First-principles data

When CsSb<sub>12</sub>Ti<sub>4</sub> [Im-3] (double counting: fixed, kelvin: 600) is calculated with PBEsol+DMFT at 600 K with a fixed double counting, paramagnetic, the paramagnet's gap by DMFT is 0.0 eV, the mass enhancement by DMFT is 1.8, the electronic heat capacity coefficient γ by DMFT, per formula unit is 103.9 mJ/(mol K²), the paramagnet's largest lasting local moment along one axis by DMFT is 0.8 μB and the largest instantaneous local moment along one axis by DMFT is 1.68 μB. When Fe<sub>2</sub>N<sub>2</sub>Y [P-3m1] (double counting: fixed, kelvin: 600) is calculated with PBEsol+DMFT at 600 K with a fixed double counting, paramagnetic, the paramagnet's gap by DMFT is 0.0 eV, the paramagnet's largest lasting local moment along one axis by DMFT is 2.7 μB and the largest instantaneous local moment along one axis by DMFT is 2.90 μB. When MnRhIr [P4/mmm] (double counting: fixed, kelvin: 600) is calculated with PBEsol+DMFT at 600 K with a fixed double counting, paramagnetic, the paramagnet's gap by DMFT is 0.0 eV, the paramagnet's largest lasting local moment along one axis by DMFT is 3.2 μB and the largest instantaneous local moment along one axis by DMFT is 3.46 μB. We ran PBEsol+DMFT at 600 K with a fixed double counting, paramagnetic on FeSiSr [P4/nmm] (double counting: fixed, kelvin: 600) and found that its paramagnet's gap by DMFT is 0.0 eV, its mass enhancement by DMFT is 1.9, its electronic heat capacity coefficient γ by DMFT, per formula unit is 10.6 mJ/(mol K²), its paramagnet's largest lasting local moment along one axis by DMFT is 0.9 μB and its largest instantaneous local moment along one axis by DMFT is 1.99 μB. We ran PBEsol+DMFT at 600 K, paramagnetic on Ni<sub>2</sub>O<sub>4</sub>Pt [Cmmm] (double counting: following, kelvin: 600) and found that its paramagnet's gap by DMFT is 2.4 eV, its paramagnet's largest lasting local moment along one axis by DMFT is 1.9 μB and its largest instantaneous local moment along one axis by DMFT is 1.92 μB. Experiment gives NiO (phase not stated) a band gap of 4.0 eV (charge-transfer gap). When NiO [P6<sub>3</sub>/mmc] (double counting: following, kelvin: 600) is calculated with PBEsol+DMFT at 600 K, paramagnetic, the paramagnet's gap by DMFT is 4.2 eV, the paramagnet's largest lasting local moment along one axis by DMFT is 1.9 μB and the largest instantaneous local moment along one axis by DMFT is 1.91 μB. We ran PBEsol+DMFT at 600 K with a fixed double counting, paramagnetic on Ti8Co16Ga3Ge4C2 [I4/mmm] (double counting: fixed, kelvin: 600) and found that its paramagnet's gap by DMFT is 0.0 eV and its mass enhancement by DMFT is 1.8. When MnSe<sub>4</sub>Tl<sub>2</sub> [I-42d] (double counting: following, kelvin: 600) is calculated with PBEsol+DMFT at 600 K, paramagnetic, the paramagnet's gap by DMFT is 1.0 eV, the paramagnet's largest lasting local moment along one axis by DMFT is 4.7 μB and the largest instantaneous local moment along one axis by DMFT is 4.76 μB.